Computed values

BeGaAlTe₄ (space group I-4, no. 82)
functional: PET-MAD-S 1.6+D3(BJ) (machine-learned potential)
lowest Γ-point phonon frequency excluding acoustic modes (imaginary reported as negative): 74.15 1/cm

γ-dimagnesium silicate
functional: r2SCAN+D3(BJ)
lowest Γ-point phonon frequency excluding acoustic modes (imaginary reported as negative): 213.2 1/cm
average high-frequency dielectric constant: 2.896
direction-averaged n(0): 1.702
optical birefringence (extraordinary minus ordinary): 0.000
experimental value: Mg2SiO4 (forsterite): refractive index = 1.67 (at 589 nm, single value for birefringent crystal); Mg2SiO4 (forsterite, Pnma): size of the birefringence = 0.035 (at 589 nm, gamma minus alpha)

Mo₂Ru₄AgAl (space group R-3m, no. 166), ε = -3.6% along [0001], all other strain components zero
functional: PBEsol
lowest Γ-point phonon frequency excluding acoustic modes (imaginary reported as negative): 118.1 1/cm

FeTaF6 (space group Fm-3m), +2% uniaxial strain along [001], other dimensions held
functional: CHGNet 0.3.0 (machine-learned potential)
lowest Γ-point phonon frequency excluding acoustic modes (imaginary reported as negative): -66.70 1/cm

ZnIn₂SiP₄ (space group I-42m, no. 121)
functional: r2SCAN
lowest Γ-point phonon frequency excluding acoustic modes (imaginary reported as negative): 86.38 1/cm

MgHfNi₄ (space group F-43m, no. 216)
functional: MACE-MPA-0 (machine-learned potential)
lowest Γ-point phonon frequency excluding acoustic modes (imaginary reported as negative): 107.6 1/cm

Ti₂CuGe (space group P4/mmm, no. 123), (001) in-plane biaxial strain of +0.5%
functional: HSE06
lowest Γ-point phonon frequency excluding acoustic modes (imaginary reported as negative): 123.7 1/cm

VPt₅ (space group Cmmm, no. 65)
functional: r2SCAN
lowest Γ-point phonon frequency excluding acoustic modes (imaginary reported as negative): 92.16 1/cm

Sr₂CaRuO₆ (space group I4/m, no. 87)
functional: r2SCAN
lowest Γ-point phonon frequency excluding acoustic modes (imaginary reported as negative): -33.93 1/cm

CdPt5Sb (space group P4/mmm)
functional: r2SCAN
lowest Γ-point phonon frequency excluding acoustic modes (imaginary reported as negative): 67.10 1/cm

AgInSiS₄ (space group I-4, no. 82)
functional: r2SCAN
lowest Γ-point phonon frequency excluding acoustic modes (imaginary reported as negative): 53.85 1/cm
orientation-averaged phonon thermal conductivity at 300 K: 2.269 W m-1 K-1
phonon thermal conductivity perpendicular to the c-axis at 300 K: 2.299 W m-1 K-1
c-axis component of the lattice thermal conductivity tensor at 300 K: 2.209 W m-1 K-1
lattice thermal conductivity (κxx + κyy + κzz)/3 at 300 K with one isotope per element: 2.285 W m-1 K-1

Ru₄NiPdAl₄ (space group Amm2, no. 38), -1% uniaxial deformation along [001]
functional: r2SCAN
lowest Γ-point phonon frequency excluding acoustic modes (imaginary reported as negative): -43.47 1/cm

InAlCl6 (space group C2), +1% biaxial strain in the (001) plane, other dimensions held
functional: rVV10
lowest Γ-point phonon frequency excluding acoustic modes (imaginary reported as negative): 75.75 1/cm

In₂Al₄N₃As₃ (space group P3m1, no. 156)
functional: r2SCAN
lowest Γ-point phonon frequency excluding acoustic modes (imaginary reported as negative): 43.07 1/cm

antiperovskite Sr3SnO (space group Pm-3m)
functional: optB88-vdW
remark: doubtful: the result may have an error that comes from the set-up or the analysis
lowest Γ-point phonon frequency excluding acoustic modes (imaginary reported as negative): 78.58 1/cm

ScAg₃As₂O₈ (space group C2/m, no. 12), P = 4 GPa
functional: PBEsol
lowest Γ-point phonon frequency excluding acoustic modes (imaginary reported as negative): -42.78 1/cm

Zr₃TiSe₂Te₆ (space group P2/m, no. 10), +2% (001) biaxial strain, out-of-plane dimension fixed
functional: r2SCAN+D3(BJ)
lowest Γ-point phonon frequency excluding acoustic modes (imaginary reported as negative): 35.99 1/cm

YRhIn₂ (space group Cmcm, no. 63), (100) in-plane biaxial strain of +1.6%
functional: PBEsol
lowest Γ-point phonon frequency excluding acoustic modes (imaginary reported as negative): 81.47 1/cm

TaCo₂As₂ (space group P-3m1, no. 164)
functional: PET-OMat-S (machine-learned potential)
lowest Γ-point phonon frequency excluding acoustic modes (imaginary reported as negative): 108.5 1/cm

MgHg2ZnTe4 (space group P3m1), +2.25% shear strain between [11-20] and [0001]
functional: r2SCAN
lowest Γ-point phonon frequency excluding acoustic modes (imaginary reported as negative): 17.78 1/cm

AsP (space group P-3m1, no. 164)
functional: r2SCAN+D3(BJ)
lowest Γ-point phonon frequency excluding acoustic modes (imaginary reported as negative): 38.62 1/cm

KTl₂AlF₆ (space group Fm-3m, no. 225)
functional: r2SCAN
lowest Γ-point phonon frequency excluding acoustic modes (imaginary reported as negative): -47.59 1/cm

Ba₃SrZn₂P₂Sb₂ (space group Pm, no. 6)
functional: HSE06
lowest Γ-point phonon frequency excluding acoustic modes (imaginary reported as negative): 45.71 1/cm

NaLaSe2 (space group R-3m)
functional: PBEsol
lowest Γ-point phonon frequency excluding acoustic modes (imaginary reported as negative): 108.4 1/cm
average high-frequency dielectric constant: 6.079
direction-averaged n(0): 2.466
optical birefringence (extraordinary minus ordinary): -0.311